Calculated properties

| Compound | Symmetry | Case | Functional | Isotropic ¹³C hyperfine coupling a [MHz] | Axial ¹³C hyperfine coupling b (A∥ = a + 2b) [MHz] | Net spin on the atom (in its Voronoi cell) [electrons] |
|---|---|---|---|---|---|---|
| 4H-SiC | P63mc | vanadium (V, which isn't a vacancy) on Si's site next to interstitial H, 4H polytype, charge +1, spin 1/2, on the quasi-cubic site of Si, about C1 symmetry, nucleus: C with 3 Si at 1.86 Å and 1 V at 1.98 Å, 1.98 Å from the atom with the most spin | PBEsol on HSE06 geometries | -9.65 | 4.54 | 0.038 |
| cubic C | Fd-3m | V_C-S_C associate, charge -1, spin 1/2, about D3d symmetry, nucleus: C with 4 C at 1.54 to 1.56 Å, 4.42 Å from the atom with the most spin, mean of 6 alike | DD-PBE0 on HSE06 geometries | 7.47 | 1.07 | 0.009 |